{"compound": "CoGa₅Ir₆", "space_group": "Immm", "method": "HSE06", "density of states within about 0.4 eV of the Fermi energy [states/eV per atom]": 0.111, "spin polarisation near the Fermi level [%]": 0.95, "max. atomic spin moment m_s [μB]": 2.325}
{"compound": "LiGaPb2O6", "space_group": "P-31m", "system": "V substituting for Pb, 1 in 6", "method": "PET-MAD-S 1.6+D3(BJ) (machine-learned potential)", "substitution energy [eV]": -5.30}
{"compound": "PdCuSn", "space_group": "I4/mmm", "method": "MS-PBEl", "density of states within about 0.4 eV of the Fermi energy [states/eV per atom]": 0.369}
{"compound": "Si₄Ti₅", "space_group": "P4₁2₁2", "method": "r2SCAN+D3(BJ)-ATM+SOC", "density of states within about 0.4 eV of the Fermi energy [states/eV per atom]": 0.598}
{"compound": "AlLi₂Pd₆Pt₃", "space_group": "C2/m", "method": "WC", "remark": "doubtful: it includes the strain energy of another functional's geometry", "formation energy referenced to the P4/mmm phases of LiPtPd₂ and AlPtPd₂ [meV per atom]": 3.767}
{"compound": "Al₄As₆Ga₃P", "space_group": "Cm", "system": "neutral gallium vacancy (V_Ga) (next to 4 As), simulation box of 28 atoms", "method": "HSE06", "calculated largest energy gap near the Fermi level [eV]": 1.508, "calculated electronic gap between occupied and empty levels [eV]": 0.000}
{"compound": "Sr2Au4ZnSi3", "space_group": "P-4m2", "system": "neutral Sr vacancy, 30-atom cell, from the pure elements", "method": "LDA", "remark": "doubtful: it includes the strain energy of another functional's geometry", "formation energy [eV]": 4.54}
{"compound": "AgSeO3", "space_group": "P21/m", "system": "sheet, 2 layers", "method": "optB86b-vdW", "density of states within about 0.2 eV of the Fermi energy [states/eV per atom]": 0.658}
{"compound": "β-CNb₂", "system": "(11-20) slab, 8.1 Å thin film", "method": "HSE06", "density of states within about 0.2 eV of the Fermi energy [states/eV per atom]": 0.465}
{"compound": "Cu₄Ge₂Mn₃", "system": "(10-10)-oriented film, ~12 Å thick, indexed on the ordered crystal's axes, outermost Cu replaced by Pd", "method": "r2SCAN", "magnetic moment [μ_B/atom]": 1.26}
{"compound": "CaPt6B2", "space_group": "P-31m", "method": "r2SCAN+SOC", "density of states within about 0.4 eV of the Fermi energy [states/eV per atom]": 0.282}
{"compound": "Mg₃O₈Zn₅", "space_group": "Fmm2", "system": "substitutional gold impurity at the magnesium site (Au_Mg) (site 2 of 2), 1 of 6 replaced", "method": "rVV10", "calculated electronic gap between occupied and empty levels [eV]": 0.000}